[r²SCAN] Pt5Cr (P-62m): total DOS at the Fermi energy calculated with SOC = 1.11 per eV per atom, cohesive energy per atom with spin-orbit coupling (SOC) = 5.01 eV atom⁻¹
[r2SCAN shifted to the HSE06 gap] MgAg2CaF6 (P21/c): RI (long-wavelength limit) = 1.56, optical permittivity ε_opt = 2.45, refractive index at 589 nm = 1.58, optical birefringence (λ → ∞) = 0.003, birefringence at a wavelength of 589 nm = 0.003, Abbe number = 63
[r²SCAN] RuCoMn14 (Cmmm): cobalt site moment = 1.73 Bohr magnetons, ruthenium site moment = 0.41 Bohr magnetons
[r²SCAN] IrRhFe2 (P4/mmm): volume per atom = 13.3 A^3/atom
[r2SCAN+U+rVV10] Rb2MnI2Br4 (I4/mmm): E_form = -1.21 eV atom⁻¹
[r2SCAN+rVV10] MnMoS4 (Cmm2) (remark: elastically unstable): elastic stiffness constant C44 = -6.4 GPa, elastic stiffness constant C55 = 55.2 GPa, elastic stiffness constant C66 = 23.4 GPa
[r2SCAN+rVV10] Hg3Rb2Br8 (C2/m): distance between the nearest mercury and bromine atoms = 2.47 Å, distance between the nearest rubidium and bromine atoms = 3.41 Å
[r2SCAN+U] cubic perovskite VSrO3: main component Vzz of the EFG tensor at Sr = 0.00 ×10²¹ V/m², main component Vzz of the EFG tensor at V = 0.00 ×10²¹ V/m², main component Vzz of the EFG tensor at O = 3.57 ×10²¹ V/m², EFG asymmetry parameter η at the O site = 0.00, unsigned quadrupole coupling constant (QCC) of O = 2.21 MHz, highest O NQR frequency = 0.663 MHz
[r²SCAN] Sn4Ni2Co (R-3m): distance between the nearest cobalt and nickel atoms = 2.44 Å, distance between the nearest nickel and tin atoms = 2.58 Å, distance between the nearest cobalt and tin atoms = 2.68 Å
[r²SCAN] TaNbPd4 (Pmmm) (remark: metallic, and in good metals electrons carry most of the heat): κe (Wiedemann–Franz, 300 K) = 48 W/(m K), K/G = 2.77, vl = 5.08 km s⁻¹, shear sound velocity = 2.51 km s⁻¹, average sound velocity = 2.82 km s⁻¹, Debye temperature TD = 336 K, theoretical minimum κL = 0.90 W/(m K)
[r²SCAN] In4Au3MgBa2 (P-4m2): indium 5p occupation number per atom = 2.6, EF-referenced center of mass of the occupied In 5p partial DOS = -2.26 eV
[r²SCAN] Au2AgBa5 (I4/mcm): main component Vzz of the EFG tensor at Ag = -5.89 ×10²¹ V/m², EFG asymmetry parameter η at the Ag site = 0.00
[r²SCAN] MnPt9Zn2 (P4/mmm): calculated Eg (with SOC) = 0.00 eV
[r²SCAN] IrKCsF6 (P312): cesium 5p occupation number per atom = 6.0, centroid of the occupied Cs 5p PDOS (E_VBM = 0) = -7.05 eV, potassium 3p occupation number per atom = 6.0, centroid of the occupied K 3p PDOS (E_VBM = 0) = -12.22 eV, iridium 5d occupation number per atom = 6.4, centroid of the occupied Ir 5d PDOS (E_VBM = 0) = -3.22 eV
[r²SCAN] SnGa3Ba2 (Pmm2): average Bader volume per Ba atom = 30.1 Å3, average Bader volume per Ga atom = 28.4 Å3, average Bader volume per Sn atom = 36.9 Å3
[r2SCAN+rVV10] Cu2Cr2As3O (P4/nmm): Cr 3d PDOS at EF (states/eV/Cr atom) = 0.44, Cu 3d PDOS at EF (states/eV/Cu atom) = 0.17, As 4s PDOS at EF (states/eV/As atom) = 0.047, As 4p PDOS at EF (states/eV/As atom) = 0.49, O 2p PDOS at EF (states/eV/O atom) = 0.032
[r²SCAN] Ag8Ga2Sn (Imm2): distance between the nearest silver and gallium atoms = 2.64 Å, NN Ag–Ag separation = 2.81 Å, distance between the nearest silver and tin atoms = 2.86 Å
[r²SCAN] TaPaCdO6 (P-31c): calculated direct band gap = 3.67 eV, calculated Eg (with SOC) = 3.51 eV
[GW (G0W0@r2SCAN)] half-Heusler PtTbSb (remark: 4f levels left out): calculated energy gap = 0.62 eV
[r²SCAN] Al2Ni4TiHf (P-6m2): ε′(633 nm) = 9.5, absorptive part ε2 of the complex permittivity for 633 nm light = 21
[HSE] InMgBi2O6 (R3): calculated energy gap = 0.86 eV
[r2SCAN+rVV10] PdAg2Cs3Br9 (P-3m1): main component Vzz of the EFG tensor at Ag = 0.60 ×10²¹ V/m², EFG asymmetry parameter η at the Ag site = 0.00
[r2SCAN+rVV10] AcBr3 (actinium bromide) (P63/m): hole eff. mass (ab plane) = 3.1 mₑ, hole effective mass along the c axis = 1.4 mₑ
[r²SCAN] Pd4Ca3 (R-3) (remark: metallic, and in good metals electrons carry most of the heat): K/G = 5.64, vl = 3.39 km s⁻¹, shear sound velocity = 1.28 km s⁻¹, average sound velocity = 1.46 km s⁻¹, Debye temperature TD = 158 K, theoretical minimum κL = 0.44 W/(m K)